Calculated properties

When Sc at the Σ7 (21-30)[0001] symmetric tilt grain boundary in hcp Ru (substituting for Ru 2.3 Å from the boundary plane, one solute atom per 0.61 nm²) is calculated with r2SCAN meta-GGA (remark: this method missed its lab check), the segregation energy relative to a substitutional site in bulk Ru (negative = favorable segregation) is -0.86 eV.